[r²SCAN] In3AlP2As2 [R3m] (remark: doubtful): phonon thermal conductivity along the c-axis at 300 K = 15.96 W/(m·K)
[r²SCAN] Fe9Ge [C2/m]: E_f = -0.1 eV atom⁻¹
[PBEsol] GaAlN2 [R-3m] (remark: without LO-TO splitting): maximum zone-center phonon frequency (no LO-TO splitting) = 755 1/cm
[r²SCAN] Hf2TiGeO8 [C222]: lowest zone-centre optic mode frequency (negative when imaginary) = 88.22 1/cm, average high-frequency dielectric constant = 4.395, zero-frequency electronic refractive index (directional average) = 2.096